DFT results

Au₅Mg₃ in P4/mmm
functional: DFT-r2SCAN
Au 5d partial density of states at the Fermi level per eV per Au atom: 0.048

V₃Te₄Se₂ in P3m1
functional: r2SCAN+rVV10
formation energy per atom: -0.52 eV atom⁻¹

La5Sb4S in I4/m
functional: r2SCAN+rVV10
magnitude of e²qQ/h at the S site: 1.66 MHz
S NQR frequency ν_NQR (highest line): 0.831 MHz

ZrTa4S8 in P63/mmc
functional: DFT-r2SCAN
Bader volume averaged over Zr sites: 13.1 Å³
Bader volume averaged over Ta sites: 13.4 Å³
Bader volume averaged over S sites: 22.7 Å³

IrFe₈Nb₃ in R3m
functional: DFT-r2SCAN
Nb 4d partial density of states at the Fermi level per eV per Nb atom: 1.38
Fe 3d partial density of states at the Fermi level per eV per Fe atom: 0.67
Ir 5d partial density of states at the Fermi level per eV per Ir atom: 0.68

Mn₃O₄F₂ in P1̄
functional: r2SCAN+U
electron effective mass m*: 1.60 mₑ

Ag₂BaS₂ in I4/mmm
functional: DFT-r2SCAN
rigidity modulus: 23.4 GPa
elastic modulus (E): 62.0 GPa
transverse contraction ratio: 0.33
mass density: 6.09 g/cm3
bulk modulus of elasticity: 59.9 GPa
Ranganathan–Ostoja-Starzewski anisotropy index: 0.46

Sn₃BaO₄ in P6̄2c
functional: DFT-r2SCAN
⟨q_Bader⟩(Ba): 1.58 e
⟨q_Bader⟩(Sn): 1.28 e
⟨q_Bader⟩(O): -1.35 e